First-principles data

When a surface Co atom (bonded to 9 Co, and to Ga of the adsorbate; level with the adsorbate-free surface's top heavy atom; one of 3 alike) beside the adsorbed product of the step GaMe3 → GaMe2* + Me* on bare Co(0001) (coverage 1.19 per nm²) is calculated with r2SCAN on r2SCAN+rVV10 geometries (remark: the product may have lower forms), the atoms-in-molecules (AIM) charge on Co in the ground state is -0.07 e, the q_Bader(Co) with the core hole (hole charge included) is -0.15 e, the ground-state μ_spin(Co) is 1.75 μ_B and the spin magnetic moment localised on the cobalt site with the core-level vacancy present is 0.44 μ_B.